DFT results

We ran PET-MAD-S 1.6 (machine-learned potential) on Lu2Y3LaN6 [C2, no. 5] (remark: doubtful: the cell and its end members may not have kept one structure) and found that its energy of mixing from LaY5N6 and LaLu5N6 in the C2/m structure is 5.606 meV/atom.

We ran DFT-PBEsol on Lu3Y2LaN6 [C2/m, no. 12] (remark: doubtful: the cell and its end members may not have kept one structure) and found that its energy of mixing from LaY5N6 and LaLu5N6 in the C2/m structure is 7.981 meV/atom.